[PBE0] rutile SnO2 in P42/mnm, Zn on Sn's site next to Zn on Sn's site (remark: the host may rearrange around Zn_Sn–Zn_Sn(-2)): (2-/3-) CTL above the VBM = 2.63 eV
[r2SCAN+rVV10 with HSE06 band edges] Cu2CdGeTe2Se2 in #5, point defect N_Te, growth conditions most conducive to defect formation: formation energy (EF = Eg/2) = 2.70 eV
[r2SCAN+rVV10 with HSE06 band edges] ordered W0.5Mo0.5S2 in #35, point defect Re_W (remark: further charges may be stable): (1+/1-) CTL above the VBM = 1.22 eV, (1+/1-) CTL below the CBM = 0.31 eV
[DFT (r2SCAN)] calcium wolframate(112) surface in #88, terminated by O over O, from the bulk band edges: E_vac − E_VBM = 7.91 eV
[r2SCAN+rVV10 with HSE06 band edges] ordered GeTe0.5Se0.5 in #6, point defect F_Te, growth conditions most conducive to defect formation (remark: further charges may be stable): formation energy (EF = Eg/2) = 1.24 eV
[DFT (r2SCAN)] Ag6ZrF12(11-20) surface in #148, terminated by AgF over F: surface formation energy = 0.26 J/m^2
[DFT (r2SCAN)] CrTi3S6 in R-3, (0001) surface, ending in half a plane of Cr over 3 S: atom-projected moment m of the Cr atoms closest to the surface = 3.52 μB
[hybrid DFT (HSE06)] Cd2GeP4 in #62, point defect O_P, multiplicity 4, Wyckoff letter c, fractional position 0.1, 0.25, 0.96: (1+/0) CTL above the VBM = 0.79 eV, (1+/0) CTL below the CBM = 0.48 eV, (0/1-) CTL above the VBM = 0.82 eV, (0/1-) CTL below the CBM = 0.45 eV